Task: estimate the G0W0@ωB97X-D3(BJ)//ωB97X-D3(BJ) result for gaseous BF (name: boron monofluoride) (remark: not checked against measurements).
Answer: binding energy of occupied level 3 (counted from the highest, with levels of like energy grouped) 21.4 eV and binding energy of occupied level 4 (counted from the highest, with levels of like energy grouped) 40.4 eV